r²SCAN+rVV10 gives ordered GeTe0.5Se0.5(010) [Pm, no. 6] a surface energy σ of 0.4 J m⁻².
r²SCAN predicts that the (111) surface of NbCoSn [F-43m] (no spin) (remark: may be polar) has a surface energy σ of 2.2 J m⁻².
r²SCAN gives Fe6CoSi(11-20) [R-3m, no. 166] a surface energy σ of 2.4 J m⁻².
r²SCAN gives rutile SnO2(210) a surface energy σ of 1.6 J m⁻².
r²SCAN gives monoclinic Sr2CaWO6(10-1) a surface energy σ of 1.2 J m⁻².
r²SCAN gives TaV4Tc3(321) [Im-3m, no. 229] a surface energy σ of 3.3 J m⁻².
r²SCAN+rVV10 gives CaZnSe2(101) [Pmn21, no. 31] a surface energy σ of 0.6 J m⁻².
r²SCAN predicts that PrHg6(001) [P4/mmm, no. 123] has a surface energy σ of 0.5 J m⁻².
r²SCAN+U gives Zn2NiSeO6(2-1-13) [R3, no. 146] (remark: may be polar) a surface energy σ of 1.1 J m⁻².
r²SCAN predicts that the (100) surface of K2InSb [Pbcm] has a surface energy σ of 0.3 J m⁻².
r²SCAN gives the (010) surface of Sc4GeTe3 [Cmmm] a surface energy σ of 0.5 J m⁻².
r²SCAN+rVV10 predicts that MgTiIn2(100) [P4/mmm, no. 123] has a surface energy σ of 1.2 J m⁻².
r²SCAN predicts that the (111) surface of Ba2S [P4/nmm] has a surface energy σ of 0.4 J m⁻².
r²SCAN gives Ti2NbBi(001) [P4/mmm, no. 123] a surface energy σ of 1.0 J m⁻².
GGA-PBEsol predicts that Zr4Zn2O(31-1) [C2/m, no. 12] has a surface energy σ of 1.7 J m⁻².
r²SCAN predicts that ScMg2Zn(311) [F-43m, no. 216] has a surface energy σ of 1.1 J m⁻².
r²SCAN predicts that PbNbO3(211) [Imma, no. 74] has a surface energy σ of 0.6 J m⁻².
r²SCAN gives TiVW2(011) [Immm, no. 71] a surface energy σ of 3.1 J m⁻².
r²SCAN predicts that MgGe(BO3)2(2-1-16) [R-3, no. 148] has a surface energy σ of 1.2 J m⁻².
r²SCAN gives Ta5GaSn2(100) [I4/mcm, no. 140] a surface energy σ of 2.1 J m⁻².
r²SCAN gives Ca2UO5(20-1) [P21/c, no. 14] a surface energy σ of 0.8 J m⁻².
r²SCAN gives Tc2Fe3Al3(001) [Immm, no. 71] a surface energy σ of 1.8 J m⁻².
r²SCAN+rVV10 predicts that Pb2B2O5(100) [P21/c, no. 14] has a surface energy σ of 0.4 J m⁻².
r²SCAN gives Y3Ni2Ge3(010) [Cmcm, no. 63] (no spin) a surface energy σ of 1.0 J m⁻².